Q: What does r2SCAN give for a (110) slab of monoclinic HgPb<sub>2</sub>Br<sub>4</sub> (C2/m, monoclinic) (t<sub>film</sub> = 4.2 Å)?
A: The conduction band minimum below the vacuum level is 3.8 eV.

Q: What does vdW-DF3-opt2 give for the (010) surface of Mg2Cd2ZnS5 (Cm) (8.0 Å film)?
A: The conduction band minimum below the vacuum level is 4.1 eV.

Q: What does r2SCAN give for a (010) slab of monoclinic Ag<sub>2</sub>CdSiS<sub>3</sub>Te (Cm, monoclinic) (t<sub>film</sub> = 11.8 Å)?
A: The conduction band minimum below the vacuum level is 4.1 eV.

Task: estimate the LDA result for a (100) slab of tetragonal ScHfTaO<sub>6</sub> (P4<sub>2</sub>nm, tetragonal) (t<sub>film</sub> = 9.6 Å).
Answer: conduction band minimum below the vacuum level 4.4 eV